DFT results

At the PET-OMat-S (machine-learned potential) level, CaTiAsBr (space group Pmm2) (remark: without LO-TO splitting) shows a highest zone-center phonon frequency of 293 cm⁻¹. At the DFT-PBEsol level, LaRhGe$_3$ (space group I4mm) shows a density of states within about 0.2 eV of the Fermi level of 0.330 states/eV per atom. At the PBE+D3 level, tetragonal SiS$_2$ shows a theoretical band gap of 2.87 eV. According to r²SCAN+D3(BJ), NbW$_2$MoS$_5$Te$_3$ (space group Pm) has a lattice constant a of 5.762 Å, a lattice constant b of 3.278 Å, a lattice constant c of 13.32 Å, a density of 7.257 g/cm³, a mean distance to the nearest neighbour of 2.495 Å and a β of the conventional cell of 90.16 °. According to DFT-PBE, Cu$_4$InAu$_3$Sn$_4$ (space group P4mm) ((001) biaxial strain, ε = +1.6%) has a theoretical band gap of 0.00 eV. According to HSE06@PBE, ordered Hf$_{0.5}$Zr$_{0.5}$S$_2$ (space group P$\bar{3}$m1) (ε_[1$\bar{1}$00] = -4.5%, uniaxial) has a theoretical smallest direct gap of 2.307 eV. At the DFT-PBE level, TiSi$_2$O$_6$ (space group C2) shows a volume of 14.5 Å³ per atom. According to DFT-PBE, simple cubic Si has a lattice constant a of 2.530 Å, a density of 2.881 g/cm³, a mean distance to the nearest neighbour of 2.530 Å, a shortest distance from Si to its first shell of neighbours of 2.530 Å and a longest distance from Si to its first shell of neighbours of 2.530 Å. As measured, Si (α) has a density of 2.33 g/cm³ (298 K).